Calculated properties

[r2SCAN] a-InGaZnO4 model prepared by cooling at 270 K/ps, O atom (bonded to 1 In and 3 Zn; 3.90 Å from the defect) at an O vacancy holding one H (charge -1; as H on metal; the missing O was bonded to 2 In and 2 Zn; nearest metals Zn at 1.8 Å, In at 2.1 Å, Zn at 2.1 Å, In at 2.4 Å and Ga at 3.3 Å) (remark: such values missed their lab check; a learned potential made the glass; it may ionize in a larger cell; metals trap two of the electrons, and in HSE06 such forms are almost never as stable as charge +1): ¹⁷O NMR quadrupolar coupling parameter C_Q = 1.26 MHz, asymmetry parameter η of the electric field gradient tensor = 0.13